DFT results

## MnH2F4 (Fdd2, #43)
r²SCAN+U+rVV10 results
volume: 10.1 Å³/atom